[DFT (r2SCAN)] an interstitial O2 molecule in amorphous InGaZnO4 of low density (5.53 g/cm³), mean over sites beside voids, Fermi level at the conduction band minimum, against O2 gas (remark: a learned potential made the glass; not checked against measurements, and a related check on crystals missed; without dispersion): energy of formation for charge state 0 = 0.11 eV, energy of formation for charge state -1 = -0.12 eV, energy of formation for charge state -2 = -0.26 eV
[transition-state theory on r2SCAN+rVV10] a-SiO2 (1 OH per 6 Si, Si36O75H6 supercell), reaction Si-OH + HF → Si-F + H2O of one molecule with one Si-OH bond, at a 1.61 Å scissile bond chosen as representative, where the attacked silicon has 4 O ligands and the leaving oxygen binds 1 H and 1 Si at 119° to the bond (remark: not checked against measurements; the glass is a bond-switching model; a higher saddle may lie on the way; no tunnelling or back reaction): base-10 logarithm of the ZPE-inclusive rate prefactor in s⁻¹ at 900 °C = 11.8
[rev-vdW-DF2] NH2N_ads on tungsten (110): net Bader charge of the adsorbate = -0.87 e, work function change upon adsorption at one adsorbate per 1.14 nm² = -0.66 eV, maximum harmonic vibrational wavenumber of the adsorbate = 3395 cm^-1
[harmonic transition-state theory on r2SCAN+rVV10//rev-vdW-DF2] surface step C2H2* + O* → CHC* + OH* on the (111) face of rhodium (remark: the same calculation in rev-vdW-DF2 missed its lab check on barriers; the slab's lower magnetic state isn't used): log10 of the forward rate constant in s⁻¹ at 200 °C, per site at unit coverages = -3.9, log10 of the forward rate constant in s⁻¹ at 300 °C, per site at unit coverages = -0.8, log10 of the forward rate constant in s⁻¹ at 400 °C, per site at unit coverages = 1.4, log10 k_b (s⁻¹ per site, unit coverages) at 300 °C = 2.4
[CCSD(T)//ωB97X-D3(BJ)] gas-phase dissociative ionization e⁻ + GaMe(nPr) → Ga(nPr)⁺ + CH3 + 2 e⁻ (remark: not checked against measurements): 0 K thermochemical threshold energy = 8.81 eV
[RPBE] W substituting for Ni at the Σ3 (112)[1-10] symmetric tilt grain boundary in CsCl-type NiAl, one solute atom per 0.80 nm² (remark: not checked against measurements): ΔW_sep per solute atom (Rice-Wang), as-cleaved solute site, negative for embrittlement = 0.84 eV
[DFT (r2SCAN)] diamond cubic Si [#227], O_i-O_i pair, net charge 0 e (remark: such values missed their lab check; one k-point can split like atoms by about 0.3 eV; the frozen core may make Si's shifts 10 to 20% too large): Si 2p BE(defective) − BE(pristine), initial state only, 2-atom mean for the lower-valued of 2 kinds of site at 4.0 Å from the defect centre = -0.16 eV, Si 2p BE(defective) − BE(pristine), initial state only, 2-atom mean for the higher-valued of 2 kinds of site at 4.0 Å from the defect centre = 0.04 eV, Si 2p core-electron binding energy shift ΔCEBE referenced to defect-free bulk (initial-state model, mean of 2 atoms at a distance of 4.3 Å from the defect centre) = 0.02 eV, initial-state Si 2p core-level binding energy shift relative to the pristine crystal for an atom 4.4 Å from the defect center = -0.04 eV, initial-state Si 2p core-level binding energy shift relative to the pristine crystal for an atom 5.6 Å from the defect center = -0.23 eV
[DFT (r2SCAN)] amorphous InGaZnO_x (In/Ga/Zn molar ratio 5/1/3), O atom (bonded to 1 In, 1 Ga and 2 Zn at 1.93 to 2.11 Å), pristine, quenched model 3 (remark: such values missed their lab check; a learned potential made the glass): ¹⁷O QCC (C_Q) = 3.23 MHz, quadrupolar asymmetry = 0.10
[PBEsol + dilute-defect thermodynamics] NbSi2 [#180], off-stoichiometric, +0.2 at.% Si (remark: the same calculation in r2SCAN missed its lab check on diffusion in compounds): total effective activation energy (vacancy formation plus migration) for diffusion perpendicular to the c axis by Si vacancies at 300 °C = 4.10 eV, in-plane (basal) effective diffusion activation energy for interstitial Si at 300 °C, sum of formation and migration energies = 2.79 eV
[HSE06 ΔSCF on r2SCAN+rVV10 geometries] hydroxyl-terminated α-Al2O3(0001) at a bridging OH coverage of 15.3 nm⁻², Cl atom (in Cl4Ta; bonded to Ta; accepting an H bond from O; one of 4 alike) of the adsorbed product of the step O-H* + TaCl5 → O-TaCl4* + HCl, areal coverage of 0.73 per square nanometer (remark: not checked against measurements; the product may have lower forms): ΔBE(Cl 2p3/2) relative to the site-averaged value for Cl bonded to Ta in gas-phase TaCl5 = -3.54 eV
[optB88-vdW//rev-vdW-DF2] O–H bond scission in adsorbed OH on Ru(0001) with an O precoverage of 11.8 × 10^14 cm⁻², 1.02 nm² surface supercell (remark: the same calculation in rev-vdW-DF2 missed its lab check on clean surfaces' barriers; the layer rearranges into a higher form than its reference, and a lower one may exist): E_a from the adsorbed reactant = 1.42 eV, E_TS − E(separately adsorbed products) = 0.92 eV, TS energy shift, covered minus clean surface, gas-referenced = 0.99 eV
[LAK ΔSCF on r2SCAN geometries] orthorhombic Hf0.5Zr0.5O2 between W(001) electrodes with 6.0 more O per nm², O atom (bonded to 2 Zr at 2.00 to 2.20 Å and 1 W at 2.23 Å; 2.0 Å into the orthorhombic Hf0.5Zr0.5O2 from the electrode's outer plane that the polarization points towards) in a stack (remark: atoms' shifts narrowly missed their lab check; one small model of the interface; the stack has a lower, rebuilt form; the shift's zero is unsure by a few tenths of an eV): O 1s core-level shift relative to the mean binding energy in orthorhombic Hf0.5Zr0.5O2 3 to 5.5 Å from the metal = -0.50 eV
[r2SCAN+rVV10] Ru_3 cluster on the clean m-ZrO2(-111) surface, most stable 3D or vertical isomer (remark: its magnetic state differs between methods): shortest Ru-Ru distance in the cluster = 2.34 angstrom, nearest-neighbour distance to surface O = 2.12 angstrom, Q_Bader of the cluster = 0.23 e, total Hirshfeld spin moment of the cluster = 5.8 μB, binding energy of the cluster to the surface, relative to the free cluster in the same frozen geometry (positive if bound) = 4.64 eV
[TASK on r2SCAN geometries] 3C-SiC (F-43m) with N on 6.25% of the Si sites (3.0×10²¹ cm⁻³), periodic array of neutral dopants, at the undoped r2SCAN lattice, site symmetry 3m, no spin-orbit coupling (remark: not checked against measurements): total spin moment per impurity = 1 μB, local spin moment m_N = 0.24 μB, magnetic moment on the neighbours of N = 0.29 μB
[HSE06 on r2SCAN+rVV10 geometries] a vacancy of O at the 180° domain wall on (10-10) in wurtzite ZnO, the zigzag inversion boundary IDB*, charge +2, one defect per 101 Å² of wall (remark: not checked against measurements; uncorrected for its images' field, which can attract the wall): defect–wall interaction energy, with attraction counted as positive = 0.247 eV, absolute domain-to-domain energy difference of the defect = 0.001 eV
[HSE06 ΔSCF on r2SCAN geometries] indium gallium oxide (amorphous, 3 In per 1 Ga), O atom (neighbours Ga at 1.91 Å (which has 5 O), Ga at 1.93 Å (5 O), In at 2.13 Å (5 O); 3.03 Å from the defect) at an O vacancy (charge 0; the missing O was bonded to 1 In and 2 Ga; nearest metals Ga at 2.0 Å, In at 2.0 Å, Ga at 2.7 Å, Ga at 3.2 Å and In at 3.5 Å) (remark: not checked against measurements; a learned potential made the glass): XPS chemical shift ΔE_b of the O 1s level relative to its mean in the defect-free film = 0.05 eV
[DFT (PBEsol)] C at the Σ3 (110) twist grain boundary in bcc Mo, one solute atom per 0.84 nm² (remark: the same calculation in r2SCAN missed its lab check): energy change on moving the solute from an interstitial site in bulk Mo to the most stable segregation site = -1.25 eV
[rev-vdW-DF2] Rh ad-cluster of 5 atoms on a freestanding MoS2 sheet one layer thick, lacking one in 16 of its top S atoms, putative global minimum, unreacted with the surface (remark: the same calculation in r2SCAN+rVV10 missed its lab check; each separated part has a vacancy of its own; rests on an intact structure that is metastable against reacting with the surface): binding energy of one atom to the rest of the adsorbed cluster, relative to an isolated adatom (positive if bound) = -0.82 eV
[r2SCAN+rVV10] Bi_P substitutional impurity in free-standing 2D black phosphorus (phosphorene) (remark: not checked against measurements): formation energy when neutral (from solid Bi and black P) = 0.60 eV, formation energy when neutral (with P from the monolayer itself and the rest from the elements) = 0.69 eV
[DFT (r2SCAN)] wurtzite AlN with Zn on 16.7% of the cation sites and Ti on 16.7% of the cation sites, (0001) film at -3% biaxial strain, one quasi-random Al32Zn8Ti8N48 cell (remark: the same calculation in r2SCAN+rVV10 missed its lab check): thickness-mode electromechanical coupling coefficient kt² = 1.7 %
[harmonic transition-state theory on RPBE//rev-vdW-DF2] reaction AlCpCl* → AlCl* + (Cp)* on Al/Co-terminated CoAl(110): log10(k_f/s⁻¹) at 200 °C = 9.7, log10(k_f/s⁻¹) at 300 °C = 10.4, log10(k_f/s⁻¹) at 400 °C = 10.8, log10 k_b (s⁻¹ per site, unit coverages) at 300 °C = 10.5
[optB88-vdW//r2SCAN+rVV10] pristine TiN(100), inhibitor layer of 1-hexyne (bound by BuCCH → C6H9* + ½ H2), 1.78 nm² surface unit cell (remark: r2SCAN+rVV10 missed its lab check on layers' densities and losses; its electronic state is in doubt): reaction energy per additional molecule on increasing the coverage from 3.9 to 4.5 nm⁻² = -0.26 eV, reaction energy per additional molecule on increasing the coverage from 4.5 to 5 nm⁻² = -0.76 eV
[HSE06 on r2SCAN+rVV10 geometries] polar orthorhombic (Pca21) ZrO2 with Ba on 3.12% of the cation sites and compensating vacancies on 1.56% of the O sites, (001) film at -2% biaxial strain, one quasi-random Zr31BaO63 cell, uniform polarization reversal through the tetragonal structure (remark: not checked against measurements; the reversed state isn't stable): E_b to reach the tetragonal phase = 38.3 meV per formula unit
[PBE0-D3(BJ)//ωB97X-D3(BJ)] homogeneous gas-phase protolytic reaction between SiCl4 and HCOOH producing SiCl3OCHO and HCl: ΔH_rxn at 298 K = 9.5 kJ/mol
[CCSD(T)//ωB97X-D3(BJ)] gas-phase dissociative electron attachment e⁻ + GeH2Me → GeH2⁻ + CH3 (remark: not checked against measurements): 0 K thermochemical threshold energy = 1.08 eV
[r2SCAN-D4/SMD//B3LYP-D4] acid-promoted hydrolysis of the Nb–N linkage in NbO(OH)2-NHNbO(OH)2, a molecular model of surface-oxidised niobium nitride, by H3O⁺ in the aqueous phase, 3 additional explicit water molecules, 1 M etchant, hydrolysis (remark: this method missed its lab check; rough, as its top isn't a saddle; the metal has fewer neighbors than in many solids, so may react far more easily than its film; the metal may hold too few waters; ωB97M-V's barriers on metals are below measured ones; forms with a further bridge, which can be much lower, were left out): Gibbs free energy barrier at 25 °C (largest rise from the reactants or any preceding minimum) = 28.4 kJ/mol, decadic logarithm of the Eyring–Polanyi rate per bond in s⁻¹ at 25 °C with etchant at 1 mol dm⁻³ = 7.8
[rev-vdW-DF2//r2SCAN+rVV10] amorphous SiO2 with 4.1 OH per nm², reaction O-H* + CCTBA → O-Co2(CO)6(C6H10·H)* (CCTBA = dicobalt hexacarbonyl tert-butylacetylene), 1.45 nm² cell (remark: not checked against measurements; one patch of a glass that a learned potential made; the reference surface relaxed to a lower form; the slab has a lower form): ΔE, separated reactants → adsorbed products = -0.23 eV
[DLPNO-CCSD(T)/CBS//B3LYP-D4 plus ωB97M-V/SMD solvation] Si–Si bond rupture on H₂O attack in aqueous medium (silicon represented by the cluster Si(SiH3)(OH)2–SiH3), microsolvated by 3 additional waters, in pure water, direct adduct-free channel (remark: this method missed its lab check): relative Gibbs energy of the pre-reactive complex (25 °C, separated reactants as zero) = 11.9 kJ/mol, first-step activation free energy measured from the separated reactants (Si–O formation with Si–Si scission and H transfer, 25 °C) = 100.7 kJ/mol, ΔG(INT) relative to isolated reactants (bond cleaved, new group on central atom, T = 25 °C) = 86.7 kJ/mol, Gibbs energy ΔG of transition state 2 (transfer of hydrogen) relative to the infinitely separated reactants at 25 °C = 87.1 kJ/mol, ΔG_PC relative to isolated reactants (T = 25 °C) = -94.2 kJ/mol
[DFT (r2SCAN)] interstitial O segregated to the B20 CoSi(001)/TiN(111) interface with N termination of the TiN, solute coverage 1 atom per 1.15 nm², 6:15 coincidence cell, 0° rotation, TiN strained 1.5% and -2.4% (remark: not checked against measurements; an idealized interface, with no sites tried inside the TiN; may not be fully relaxed; the host has moments that may be an artifact; the interface was relaxed in a higher electronic state): fracture-surface segregation energy of an interstitial solute relative to bulk CoSi, solute on the TiN side (negative if bound) = -1.94 eV
[LAK] LiPt [#187] (remark: not checked against measurements): Fermi surface area (both spin channels included) = 31.3 Å⁻², ⟨v_F⟩ = 9.91 ×10⁵ m/s, N(E_F) = 0.281 states/(eV atom)
[ωB97M(2)//PBE0-D3(BJ)] the gas-phase reaction BCpMe2 → BCpMe + Me (remark: not checked against measurements): enthalpy of bond dissociation at 298 K = 406.0 kJ/mol
[rev-vdW-DF2] TaCl4 [C2/m]: phonon cutoff frequency ν_max, excluding LO–TO splitting = 391 cm^-1, E_ZPE = 0.035 eV per atom, molar vibrational entropy at 298 K (per mole of formula units) = 166.1 J/(mol K)